First-principles data

A Ge atom (bonded to 1 H at 1.62 Å and 3 Ge at 2.44 Å; bonded to the added H; 3.9 Å into the Ge from the interface) at interstitial H (charge -1; 5.0 Å into the Ge from the interface) in a stack of GeO$_2$/Ge(001) was studied in HSE (remark: one small model of the interface), where its net charge on Ge from ground-state IAO population analysis equals 0.06 e. Within HSE, a Ge atom (bonded to 3 Si at 2.41 to 2.46 Å; 3.5 Å from the defect's centre; 0.5 Å into the Si0.5Ge0.5 from the interface) at a Si vacancy (charge -2; 2.0 Å into the Si from the interface) in a stack of coherent epitaxial Si$_{0.5}$Ge$_{0.5}$ film on Si(001) (remark: one small model of the interface) is found to have a net charge on Ge from ground-state IAO population analysis of -0.23 e.